Simulation summary

| crystal | case | functional | vacuum-referenced highest occupied eigenvalue of the slab prior to the step [eV] | pre-reaction lowest unoccupied energy level of the slab with respect to vacuum [eV] | dipole change Δμ per cell along the outward surface normal (TS minus starting surface) [e Å] |
|---|---|---|---|---|---|
| α-cristobalite SiO2(101) surface with 4.9 single silanols/nm² | etch step (*O)2ZrF2 + H2O(g) → (*O)ZrF2(OH)···*OH (H2O adding across the Zr-O back bond; once the site has reacted with 1 HF; Zr in place of the reacting Si atom; the site also has a dative bond to *OH), 1.63 nm² surface cell | r2SCAN+rVV10 | -8.28 | -2.11 | -0.02 |